monoclinic HfO2 in P21/c, interstitial Fe, charge +2, spin 2, about Ci symmetry, nucleus: O with 1 Fe at 1.94 Å and 3 Hf at 2.16 to 2.21 Å, 1.94 Å from the atom with the most spin, mean of 2 alike; DD-PBE0 on HSE06 geometries; a_iso(¹⁷O): -11.0 MHz; anisotropic ¹⁷O hyperfine coupling constant b (A∥ = a + 2b): -1.60 MHz; ¹⁷O NQCC: 1.97 MHz; atomic spin population (Voronoi partitioning): 0.099 electrons
alpha-quartz silicon(IV) oxide, Zr-on-Si substitution next to a vacancy on the O sublattice, charge +1, spin 1/2, about C1 symmetry, nucleus: O with 1 Si at 1.63 Å and 1 Zr at 1.89 Å, 4.57 Å from the atom with the most spin; HSE06 (remark: this charge is never the stable one); a_iso(¹⁷O): -0.98 MHz; anisotropic ¹⁷O hyperfine coupling constant b (A∥ = a + 2b): -2.16 MHz; ¹⁷O NQCC: -2.75 MHz; quadrupole asymmetry parameter: 0.33; atomic spin population (Voronoi partitioning): 0.012 electrons; p contribution to the site's PAW-sphere spin magnetisation: 0.009 electrons